monoclinic C5HfMo2Ta2 in C2/m, +1.5% shear strain between [100] and [010] | WC | density of states within about 0.2 eV of the Fermi energy 0.296 states/eV per atom
orthorhombic N5Ti2V2Zr in Immm, +1% biaxial strain in the (001) plane, other dimensions held | GGA-PBE | density of states within about 0.2 eV of the Fermi energy 0.633 states/eV per atom | E_strained − E_unstrained 3.755 meV atom⁻¹ | direction-averaged in-plane stress σip (positive for tension) 6.166 GPa
HfPTe2Ti, nanosheet | GGA-PBEsol | density of states within about 0.2 eV of the Fermi energy 0.444 states/eV per atom
HfWS5 in I4mm, at 2 GPa | WC | density of states within about 0.2 eV of the Fermi energy 0.459 states/eV per atom
hexagonal HgPb in P-6m2 | PBE+D3(BJ)+SOC | density of states within about 0.2 eV of the Fermi energy 0.382 states/eV per atom
cubic IrMo2 in Fm-3m | GGA-PBE | density of states within about 0.2 eV of the Fermi energy 1.018 states/eV per atom | average Fermi velocity 3.647 10⁵ m/s
hexagonal AgGaS2 in P-6m2 | PBE+D3(BJ) | density of states within about 0.2 eV of the Fermi energy 0.374 states/eV per atom
rhombohedral CFeSe3 in R-3c | GGA-PBE | density of states within about 0.2 eV of the Fermi energy 0.443 states/eV per atom | spin polarization near EF 9.24 % | maximum spin magnetic moment on a single atom 1.460 Bohr magnetons
orthorhombic MoP4TaW2 in Pmm2, +3% uniaxial strain along [100], other dimensions held | GGA-PBE | density of states within about 0.2 eV of the Fermi energy 0.417 states/eV per atom | E_strained − E_unstrained 13.33 meV atom⁻¹ | uniaxial tensile stress (negative in compression) 9.443 GPa
monoclinic CoS2Se2V2 in Cm, -0.5% biaxial strain in the (001) plane | DFT-LDA | density of states within about 0.2 eV of the Fermi energy 0.666 states/eV per atom | E_strained − E_unstrained 0.640 meV atom⁻¹ | direction-averaged in-plane stress σip (positive for tension) -1.335 GPa
hexagonal Si2V | TPSS | density of states within about 0.2 eV of the Fermi energy 0.568 states/eV per atom
monoclinic Ge2Ni3PtSi2 in Pm, +2.4% biaxial strain in the (100) plane | DFT-LDA | density of states within about 0.2 eV of the Fermi energy 0.344 states/eV per atom
orthorhombic AsIn2Sb in C222, -1% uniaxial strain along [100] | GGA-PBEsol | density of states within about 0.2 eV of the Fermi energy 0.398 states/eV per atom | E_strained − E_unstrained 0.520 meV atom⁻¹ | uniaxial tensile stress (negative in compression) -0.665 GPa
AlB2-type B2Zr | TPSS | density of states within about 0.2 eV of the Fermi energy 0.104 states/eV per atom
orthorhombic CoGeIrSi in Pmn2_1 | r²SCAN | density of states within about 0.2 eV of the Fermi energy 0.464 states/eV per atom
RuNi in P4/mmm | r²SCAN+rVV10 | density of states within about 0.2 eV of the Fermi energy 1.203 states/eV per atom | average Fermi velocity 4.127 10⁵ m/s
MoO6Re, nanosheet | GGA-PBEsol | density of states within about 0.2 eV of the Fermi energy 0.211 states/eV per atom
NbZrSnS6 in P3m1 | rev-vdW-DF2 | density of states within about 0.2 eV of the Fermi energy 0.264 states/eV per atom
hexagonal C6Mg in P6/mmm | DFT-LDA | density of states within about 0.2 eV of the Fermi energy 0.089 states/eV per atom
CaF2-type CoSi2, +1.6% biaxial strain in the (001) plane | GGA-PBEsol | density of states within about 0.2 eV of the Fermi energy 0.346 states/eV per atom | average Fermi velocity 7.344 10⁵ m/s | E_strained − E_unstrained 4.224 meV atom⁻¹ | direction-averaged in-plane stress σip (positive for tension) 3.442 GPa
monoclinic Mo2VZr in P2/m | GGA-PBE | density of states within about 0.2 eV of the Fermi energy 1.176 states/eV per atom | average Fermi velocity 3.806 10⁵ m/s
rhombohedral C5Hf2Ta3 in R-3m, +2% biaxial strain in the (0001) plane, other dimensions held | r²SCAN | density of states within about 0.2 eV of the Fermi energy 0.257 states/eV per atom
tetragonal CS2Sn2 in I4/mmm | DFT-LDA | density of states within about 0.2 eV of the Fermi energy 0.280 states/eV per atom
α-Pt2Si, +0.5% biaxial strain in the (001) plane | PBEsol+SOC | density of states within about 0.2 eV of the Fermi energy 0.276 states/eV per atom | average Fermi velocity 8.938 10⁵ m/s
orthorhombic BCoRu in Fmmm, on the lattice of FeCoB | DFT-LDA | density of states within about 0.2 eV of the Fermi energy 1.142 states/eV per atom | spin polarization near EF -16.69 % | maximum spin magnetic moment on a single atom 0.675 Bohr magnetons
CuGaO2 in P4mm | PBE+D3(BJ) | density of states within about 0.2 eV of the Fermi energy 0.357 states/eV per atom | average Fermi velocity 5.159 10⁵ m/s | C11 126.4 GPa | C12 66.40 GPa | C13 -7.94 GPa | C33 38.72 GPa
tetragonal Ba2NbO6Ti in P4/mmm | GGA-PBE | density of states within about 0.2 eV of the Fermi energy 0.202 states/eV per atom
tetragonal F4NbS2Ta in P4/mmm | revPBE | density of states within about 0.2 eV of the Fermi energy 0.443 states/eV per atom
CoNi2Ge6 in I4/mmm, +0.5% biaxial strain in the (001) plane | GGA-PBE | density of states within about 0.2 eV of the Fermi energy 0.414 states/eV per atom | E_strained − E_unstrained 0.307 meV atom⁻¹ | direction-averaged in-plane stress σip (positive for tension) 0.709 GPa
TaV2 Laves phase in Fd-3m | DFT-LDA | density of states within about 0.2 eV of the Fermi energy 1.279 states/eV per atom
monoclinic SiSn in Cm, +2% biaxial strain in the (100) plane, other dimensions held | optB88-vdW | density of states within about 0.2 eV of the Fermi energy 0.045 states/eV per atom
white tin (Sn) | GGA-PBEsol | density of states within about 0.2 eV of the Fermi energy 0.471 states/eV per atom | average Fermi velocity 12.85 10⁵ m/s